DFT results

BEEF-vdW predicts that Zr3TiSe8 (space group Cmmm) (remark: without LO-TO splitting) has a top zone-centre optical mode of 249 1/cm.
DFT (PBEsol) gives TiPt$_3$Ag$_2$ (space group Cmmm) (remark: without LO-TO splitting) a top zone-centre optical mode of 234 1/cm.
DFT (PBEsol) gives CuPtNi2Al2 (space group Amm2) (remark: without LO-TO splitting) a top zone-centre optical mode of 359 1/cm.
MACE-MPA-0 (machine-learned potential) predicts that In$_5$GaN$_3$As$_3$ (space group P3m1) (remark: without LO-TO splitting) has a top zone-centre optical mode of 335 1/cm.
PET-OMat-S (machine-learned potential) gives Ru$_9$Ni (space group P$\bar{6}$m2) (remark: without LO-TO splitting) a top zone-centre optical mode of 259 1/cm.
hybrid DFT (HSE06) predicts that CaLaNi$_4$As$_4$ (space group P4/mmm) (remark: without LO-TO splitting) has a top zone-centre optical mode of 242 1/cm.
CAM-B3LYP gives RbCdCl$_2$Br (space group P4/mmm) (remark: without LO-TO splitting) a top zone-centre optical mode of 231 1/cm.
DFT (r2SCAN) gives anti-CdI2-type Ta$_2$C (remark: without LO-TO splitting) a top zone-centre optical mode of 652 1/cm.
DFT (PBEsol) predicts that Ba$_2$VO$_4$ (space group I4/mmm) (remark: without LO-TO splitting) has a top zone-centre optical mode of 494 1/cm.
DFT (PBEsol) predicts that Be2Zn2S3Se (space group P3m1) (remark: without LO-TO splitting) has a top zone-centre optical mode of 603 1/cm.
DFT (r2SCAN) gives YCo$_2$P$_2$ (space group I4/mmm) (remark: without LO-TO splitting) a top zone-centre optical mode of 383 1/cm.
MACE-MPA-0 (machine-learned potential) gives Sc$_4$AsTe$_2$Se (space group I4/mmm) (remark: without LO-TO splitting) a top zone-centre optical mode of 237 1/cm.